* In3Co2La3 in C2/m, monoclinic: r2SCAN states at the Fermi level 0.51 per eV per atom